Crystal & Symmetry & Theory & Remark & Result \\
\hline
VNi2Pd & I4/mmm & DFT-r2SCAN & - & logarithmic volume derivative of the magnetic moment 5.89; bulk modulus 213 GPa \\
C5H13ClN2O2S & P21/m & r²SCAN+rVV10 & - & E above hull 175 meV per atom; cohesive energy E$_c$ 4.06 eV/atom; mass per unit volume 1.59 g cm⁻³ \\
Bi$_4$V$_2$O$_{11}$ & Cm & DFT-r2SCAN & - & electron effective mass at 33° from c* 1.9 m_e; electron effective mass in a direction tilted 33 degrees from the a axis 3.1 m_e; effective mass of electrons along the crystallographic b axis 4.9 m_e \\
ZrCoSi & Pnma & DFT-r2SCAN & metallic, and in good metals electrons carry most of the heat & B/G 1.72; v$_l$ 6.63 km/s; sound velocity v$_T$ (shear mode) 3.79 km/s; mean acoustic wave velocity 4.21 km/s; Debye temperature 511 K; minimum phonon thermal conductivity 1.3 W/(m K) \\